First-principles data

bare TiN(100), reaction EtI → C2H4I* + H* (by C-H scission, with the H going to the surface's N; EtI = iodoethane), 1.16 nm² cell; r2SCAN+rVV10; Bader net atomic charge of the reacting Ti at the saddle point 1.85 e; Bader net atomic charge of the reacting N at the saddle point -1.74 e; Bader net atomic charge of the reacting C at the saddle point -0.43 e; Bader net atomic charge of the reacting H at the saddle point 0.36 e